Computed values

With revTPSS, we obtain for CoCu (space group P4/mmm) a density of states within about 0.4 eV of the Fermi level of 0.837 states/eV per atom, a spin polarisation near the Fermi level of -63.36 % and a largest spin moment on one atom of 1.711 μB.